Calculated properties

When C solute at the 52.2° asymmetric (3 -4 0)/(2 -11 10) boundary, Σ75, in FCC Ir (most stable arrangement found, 1.8 solute atoms per nm²) is calculated with DFT (r2SCAN), the nearest-neighbour C–Ir spacing (minimum) is 1.94 Å, the mean Bader charge on solute C is -0.51 e and the mean Voronoi volume of the carbon solutes is 10.9 Å³.